First-principles data

[r2SCAN] NiAs-type CrSe (space group P6₃/mmc), (101̄1) face, terminated by a half layer of Cr, with Se beneath: surface energy = 0.6 J/m²